According to SevenNet-0 (machine-learned potential), PdSi2 (space group #140) has an elastic stiffness c11 of 178.0 GPa, an elastic stiffness c12 of 173.0 GPa, an elastic stiffness c13 of 67.44 GPa, an elastic stiffness c33 of 141.6 GPa and an elastic stiffness c44 of -2.83 GPa.
According to BLYP, TaMoRu3Rh3 (space group P-6m2) (remark: doubtful: it includes the strain energy of another functional's geometry) has an E_form of -0.22 eV atom⁻¹.
At the LDA level, Cu2CrS4 (space group P-42m) (remark: doubtful: the gap is so narrow that the bands may be inverted) shows a hole effective mass m_h* harmonically averaged over directions of 0.739 m0.
At the r2SCAN level, CuAl2AsSe2 (space group I-4m2) shows an electron effective mass of 0.21 m0.
According to HSE06, ScSbS2 (space group #1) (on the lattice of ScBiS2) has a calculated E_gap of 1.72 eV.
At the PBEsol level, Ta2W2Re (space group #107) shows a frequency of the lowest Γ-point optical mode (negative values denote imaginary frequencies) of 105.9 1/cm.
According to r2SCAN, Ru4GeSi3 (space group #146) (at 4 GPa) has an a-axis lattice constant of 6.640 angstrom, a lattice parameter c of 8.236 angstrom, a crystallographic density D_x of 8.890 g cm⁻³, a mean NN distance of 2.388 angstrom, a shortest Si–neighbor distance in the first coordination shell of 2.379 angstrom and a d_max from Si to its first coordination shell of 2.963 angstrom.
According to PBEsol, CdPbF6 (space group #148) has a low-frequency dielectric constant of 7.0.
At the PET-OMAD-S (machine-learned potential) level, HfZr3C4 (space group I4/mmm) (remark: without LO-TO splitting) shows a highest-frequency Γ mode without LO–TO splitting of 591 1/cm.
According to r2SCAN, sodium niobate (space group #160) has a highest Γ-point phonon frequency of the simulation cell of 949.3 1/cm.
According to PBEsol, In4NP2As (space group #25) has a volume of 23.1 Å^3/atom.
At the HLE16 level, BeHg3S4 (space group #121) (+0.5% biaxial strain in the (001) plane) shows a calculated direct band gap of 1.550 eV.
According to OFR2, MgCd2ZnS4 (space group #156) has a calculated E_gap of 1.61 eV.
According to r2SCAN, Ta7In (space group #225) has a crystallographic density D_x of 15.42 g cm⁻³, a mean NN distance of 2.974 angstrom, an a-axis lattice constant of 8.410 angstrom and an avg. NN distance at the Ta site (12 neighbors) of 2.974 angstrom.
At the PBEsol level, Zr4PdZn (space group Cmmm) shows a volume of 19.6 Å^3/atom.
According to PET-MAD-S 1.6 (machine-learned potential), LaLuCu2O2Se2 (space group #99) has a volume of 16.9 Å^3/atom.